Simulation summary

## B2 nickel monoaluminide, Vac_Ni
DFT-PBEsol results
remark: not checked against measurements
triply degenerate eigenvalue of the elastic dipole tensor (> 0 for dilatation of the crystal): -3.3 eV

## silicon (Si), Co_Si, in its lowest form at each charge
DFT-r2SCAN results
one third of the trace of the isotropic elastic dipole tensor, Tr(P)/3, in the -2 charge state with the Fermi energy at the valence-band edge (positive if the defect expands the lattice): -2.7 eV

## CsCl-type ruthenium aluminide, Ag_Ru
DFT-PBEsol results
remark: not checked against measurements
triply degenerate eigenvalue of the elastic dipole tensor (> 0 for dilatation of the crystal): 4.6 eV

## MgO (Fm-3m), Ag on Mg's site, in its lowest form at each charge
DFT-HSE06 results
remark: the supercell may bias an open shell's anisotropy; not checked against measurements
one third of the trace of the isotropic elastic dipole tensor, Tr(P)/3, in the +1 charge state with the Fermi energy at the valence-band edge (positive if the defect expands the lattice): 5.9 eV